clean α-Al₂O₃(0001) slab, surface Al atom (bonded to 3 O, and to C of the adsorbate; 0.6 Å above the adsorbate-free surface's top heavy atom; one of 2 alike) beside reacted AlMe3 (split into CH3Al (on O) and 2 × CH3 (on Al)), coverage 0.73 per nm² by r2SCAN ΔSCF on r2SCAN+rVV10 geometries (remark: its lab check passed, but had no case like this; its calibration, in a metal, may not carry over; other products may be lower) => Al 2p3/2 XPS peak position on a binding-energy scale zeroed at the adsorbate-free surface's vacuum level and calibrated with one measured line 77.57 eV